DFT results

Q: What does r2SCAN give for the V_{Sc}⁰ defect in hexagonal ScIr3B2 (No. 191) (under scandium-rich conditions) (remark: Another defect let the crystal relax to a form that is 3 meV per atom lower, so the crystal may be unstable, though in a metal so small a gain may come from the sampling of k-points)?
A: The energy of formation is 2.88 eV.

Q: What does r2SCAN give for a (021)-oriented orthorhombic TiNbSn surface (No. 63) (top layer Sn, then Nb)?
A: The electron work function is 4.02 eV.

Task: estimate the r2SCAN+U result for a (110)-oriented tetragonal Mg2VO4 surface (No. 141) (top layer a half-occupied layer of Mg2O4, then V, from the bulk band edges).
Answer: electron affinity (EA) 4.09 eV

Q: What does r2SCAN give for interstitial Fe diffusion in ZnSe (+2 charge state, unpaired electrons: 4)?
A: The ΔEm for 3D migration is 0.52 eV.

Task: estimate the HSE06 result for O migration by the vacancy mechanism in TiO2 (anatase, charge +2) (remark: not checked against measurements).
Answer: migration energy for a next-nearest-neighbour jump of 2.79 Å 1.45 eV

Q: What does r2SCAN give for a chemically disordered alloy of Fe0.25Mn0.75Al6 (No. 63)?
A: The mixing energy per atom (ΔE_mix) is -1.6 meV atom⁻¹, the ΔH_mix/[x(1 − x)] is -0.061 eV per shared site, the net magnetic spin moment μ_spin is 0.00 μB/atom, the ρ_calc is 3.43 g/cm^3 and the relative volume of mixing ΔV_mix/V_Vegard is -0.3 %.

Task: estimate the PBE0 result for a nearest-neighbor Al_{Ga}–V_{In} pair in monoclinic InGaZnO4 (No. 10) (atomically ordered alloy) (remark: Al_Ga–v_In(-2) can rearrange into a lower defect; Al_Ga–v_In can rearrange into a lower defect).
Answer: binding energy ((Al_{Ga}–V_{In})²⁻ formed from Al_{Ga}⁰ + V_{In}²⁻, positive means attraction) 0.02 eV

Q: What does r2SCAN with HSE06 band edges give for the Mg_{Al} defect in monoclinic Al4GeO8 (No. 12) (Wyckoff 4i, at 0.24 0 0.64 in direct coordinates) (remark: further charges may be stable)?
A: The zero-phonon transition energy for electron capture by the q = 0 defect is 4.25 eV, the structural relaxation energy after a defect of charge 0 captures an electron is 1.34 eV, the mean phonon energy Eph for capture of an electron by the 0 charge state is 73 meV, the lower bound on the Huang–Rhys factor S for electron capture in charge state 0 is 18.4, the classical barrier for nonradiative electron capture in the 0 charge state is 1.57 eV and the PL peak position for radiative electron capture by the 0 charge state is 2.91 eV.

Task: estimate the r2SCAN result for a (001)-oriented tetragonal Nb4CoP surface (No. 124) (top layer a half-occupied layer of CoP, then 4 Nb).
Answer: change in distance of the outermost Co atoms from the slab midplane on relaxation -0.11 Å and change in distance of the outermost P atoms from the slab midplane on relaxation -0.14 Å

Q: What does r2SCAN+rVV10 with HSE06 band edges give for the Ag_{Mo} defect in molybdenite (MoS2) (No. 194) (in the growth limit that most favours this defect)?
A: The E_f(q = +1, EF = E_VBM) is 4.25 eV, the E_f(q = 0, EF = E_VBM) is 4.23 eV, the E_f(q = -1, EF = E_VBM) is 4.86 eV, the E_f(q = -2, EF = E_VBM) is 5.98 eV, the E_f(q = -3, EF = E_VBM) is 7.65 eV and the E_f(q = -4, EF = E_VBM) is 9.69 eV.

Task: estimate the r2SCAN+rVV10 result for an isolated Cu solute atom in chalcopyrite CdSnAs2 (remark: it replaces Cd; with a chemical potential of -0.52 eV for the replaced atom).
Answer: dissolution energy from the elemental solute 0.41 eV

Q: What does r2SCAN+rVV10 give for a (001)-oriented triclinic Cs4MnAs2S8 surface (No. 2) (top layer Cs, then MnS)?
A: The depth of empty surface states below the conduction band minimum is 0.27 eV and the direction-averaged surface stress (tensile positive) is -0.2 N/m.

Q: What does r2SCAN give for a (010)-oriented monoclinic AgAuS4 surface (No. 13) (top layer Ag, then 2 S, from the bulk band edges)?
A: The valence band maximum below the vacuum level is 4.99 eV.

Task: estimate the r2SCAN+rVV10 with HSE06 band edges result for the Se_{Si} defect in tetragonal SiSe2 (No. 140) (remark: further charges may be stable).
Answer: full width at half maximum of the emission band at 300 K for hole capture at charge -1 0.49 eV

Q: What does r2SCAN give for a (100)-oriented orthorhombic Mn3Sn2 surface (No. 62) (top layer Sn, then MnSn)?
A: The change in distance of the outermost Sn atoms from the slab midplane on relaxation is 0.05 Å.

Task: estimate the r2SCAN result for a chemically disordered alloy of Fe0.75Ni0.25Si (No. 198).
Answer: enthalpy of formation -0.33 eV atom⁻¹

Task: estimate the r2SCAN result for a (10-11)-oriented trigonal Ta10Ga6C surface (No. 162) (top layer Ta, then TaGa).
Answer: electron work function 3.92 eV

Q: What does r2SCAN+U+rVV10 give for monoclinic ZnMnCl4 (No. 10)?
A: The calculated electronic band gap of a single layer is 4.07 eV and the calculated smallest direct gap of the isolated layer is 4.08 eV.

Task: estimate the r2SCAN with HSE06 band edges result for the N_{Ge} defect in orthorhombic Ba2Ge (No. 62) (in the growth limit that most favours this defect) (remark: further charges may be stable).
Answer: E_f(q = +1, EF = E_VBM) 1.02 eV, E_f(q = 0, EF = E_VBM) 1.33 eV and E_f(q = -1, EF = E_VBM) 2.18 eV

Q: What does r2SCAN give for a (10-14)-oriented rhombohedral PtAgB surface (No. 166) (top layer B, then Pt)?
A: The electron work function is 5.01 eV.

Task: estimate the r2SCAN with HSE06 band edges result for the F_{i} defect in monoclinic Na5Hf2F13 (No. 12) (remark: further charges may be stable).
Answer: number of unpaired electrons in the 0 charge state 1 and number of unpaired electrons in the -1 charge state 0.00

Q: What does HSE06 give for As on N's site next to Li on Ga's site in wurtzite GaN (P63mc) (remark: As_N–Li_Ga(+4) can rearrange into a lower defect; As_N–Li_Ga(+4) may not be converged; As_N–Li_Ga can rearrange into a lower defect; a lower state of As_N–Li_Ga(+4) may be missing)?
A: The binding energy ((As_{N}–Li_{Ga})⁴⁺ formed from As_{N}⁺ + Li_{Ga}⁺ + 2 h⁺, positive means attraction) is 4.20 eV.

Task: estimate the r2SCAN with HSE06 band edges result for monoclinic Cu2ZnSiTe2S2 (No. 5).
Answer: p-type pinning level above the valence band edge 0.11 eV and n-type pinning energy below the conduction band minimum 1.12 eV

Task: estimate the r2SCAN on a learned potential's paths result for vacancy-mediated Cu self-diffusion in stannite Cu2CdSnS4 (ion charge: 1, path: the easiest).
Answer: diffusion barrier 1.16 eV

Task: estimate the r2SCAN with HSE06 band edges result for the O_{i} defect in hexagonal AgCoO2 (No. 194) (in the growth limit that most favours this defect) (remark: further charges may be stable).
Answer: E_f(q = 0, EF = E_VBM) 3.49 eV, E_f(q = -1, EF = E_VBM) 6.08 eV and E_f(q = -2, EF = E_VBM) 8.42 eV

Q: What does r2SCAN+U+rVV10 give for the (0001) surface of CdI2-type VI2 (P-3m1) (ending in I over V)?
A: The local moment on the vanadium atoms nearest the surface is 2.70 μ_B.

Q: What does r2SCAN+rVV10 with HSE06 band edges give for the In_{Cd} defect in cubic MgCd3Se4 (No. 215)?
A: The trap level Et − Ev (+/0) is 2.01 eV and the donor ionization energy (+/0) is 0.02 eV.

Task: estimate the r2SCAN result for a (100)-oriented tetragonal Tb2MgGe2 surface (No. 127) (top layer Mg, then Ge).
Answer: electron work function 3.88 eV

Task: estimate the r2SCAN result for the (110) surface of Al2O3 (Pna21) (ending in AlO (out of Al5O8) over Al4O7 (out of Al5O8) and Al6O8).
Answer: surface energy per unit area 1.99 J/m^2
Experimentally, Al2O3 (phase not stated) has a mean surface energy of 0.905 J/m² (polycrystal).

Q: What does r2SCAN give for a nearest-neighbor N_{C}–V_{Si} pair in 3C-SiC?
A: The trap level Et − Ev (+/0) is -0.09 eV and the acceptor ionization energy (0/-) is 1.17 eV.

Task: estimate the r2SCAN result for a (112)-oriented orthorhombic Ba2AgF8 surface (No. 71) (top layer F, then Ba, from the bulk band edges).
Answer: electron affinity (EA) 6.25 eV

Task: estimate the r2SCAN+rVV10 result for a hole trapped by its own lattice distortion in orthorhombic Nb2PS10 (No. 18).
Answer: trapping energy 0.07 eV, Et − Ev 0.25 eV and structural distortion energy ΔE_dist 0.18 eV